Computed values

compound & space group & system & method & result \\
\hline
BaLaCoRuO6 & R3 & - & r2SCAN+U & mean atomic volume 13 Å³ per atom \\
tetragonal TiCrO4 & I41md, no. 109 & - & r2SCAN+U & largest site-resolved magnetic moment 1.85 μB; volume magnetization μ0M 0.39 T; magnitude of the spin polarization at the Fermi level 100 %; FM stabilisation energy against the most favourable competing order 24 meV per magnetic atom \\
monoclinic SrRuO5 & P21/m, no. 11 & - & DFT (r2SCAN) & ΔEf -1.4 eV/atom \\
orthorhombic In2Zn4AsPTe4 & Pmm2, no. 25 & - & hybrid DFT (HSE06) & theoretical band-gap energy 1.6 eV \\
monoclinic WTiMn2O6 & P21/c, no. 14 & - & r2SCAN+U & ΔEf -2.4 eV/atom \\
Li2TaO3 & Ama2 & - & DFT (r2SCAN) & ΔEf -2.7 eV/atom \\
orthorhombic Sn2FeCd2MgO8 & P2221, no. 17 & - & r2SCAN+U & modulus of rigidity (G) 47 GPa; modulus of elasticity in tension 127 GPa \\
RuSi2O7 & P21/c & - & r2SCAN+rVV10 & magnetization M 0.0 Bohr magnetons per atom \\
hexagonal RhCo3 & P63/mmc, no. 194 & double counting: fixed, bands: r2scan, kelvin: 600 & r2SCAN+DMFT at 600 K with a fixed double counting & spectral weight on magnetic ions normalised to the total at the poorer edge of the DMFT energy gap, assigned 0 if there is no gap or a broad band sets it 0.00 % \\
ZrNiCu2 & Pmmn & - & DFT (r2SCAN) & ρ 8.26 g/cm³; E_hull (compound itself excluded from the hull) 27 meV per atom; crystal binding energy relative to isolated atoms 4.78 eV/atom; Fermi-level density of states 0.48 per eV per atom \\
rhombohedral MnCr3Si4 & R3, no. 146 & - & DFT (r2SCAN) & magnetization M 0.7 Bohr magnetons per atom \\
monoclinic NiMn5Si6 & P21/m, no. 11 & - & DFT (r2SCAN) & largest site-resolved magnetic moment 2.65 μB; volume magnetization μ0M 0.00 T; magnitude of the spin polarization at the Fermi level 0.00 %; FM stabilisation energy against the most favourable competing order -33 meV per magnetic atom \\